Computed values

tetragonal BeOsSi [I4mm]
functional: DFT-PBEsol
calculated max. energy gap near E_F: 0.502 eV
calculated HOMO-LUMO energy gap ΔE_HL: 0.502 eV

orthorhombic TlCdBr3(010) surface [Pnma], 8.2 Å slab
functional: DFT-PBEsol
remark: doubtful: a label or description may not fit the structure that was computed
electron affinity: 3.1 eV